Simulation summary

Task: estimate the optB88-vdW result for monoclinic HfTaPdSi2 (hafnium tantalum palladium silicide) (Cm) (remark: doubtful: it includes the strain energy of another functional's geometry).
Answer: energy of mixing from Hf2PdSi2 and Ta2PdSi2 in the Immm structure -16.78 meV/atom